Simulation summary

GGA-PBEsol gives a Zn interstitial in bixbyite In2O3 (#206) (charge +2) a Zn–O distance to the 3 nearest O neighbors of 2.09 Å, a longitudinal force constant ΦL(Zn–O) for the 3 O atoms nearest to Zn of 2.4 eV/Å², an interatomic distance r between Zn and its 4th–6th closest O atoms of 2.33 Å, a k_stretch(Zn–O) for the 4th–6th nearest O of -0.8 eV/Å², a nearest-neighbor Zn–In distance of 2.59 Å and a radial force constant of the shortest Zn–In pair of 5.9 eV/Å².